ZrB2 (P6/mmm, No. 191), bound O–vacancy pair, with the vacancy on the B site,, O adjacent to 1 B by RPBE on rescaled r2SCAN geometries (remark: not checked against measurements) -> E_b of interstitial O to the vacancy (no ZPE, E_b > 0 for attraction) 3.04 eV, energy released when the vacancy captures an interstitial O atom (positive if exothermic, with r²SCAN zero-point correction) 3.07 eV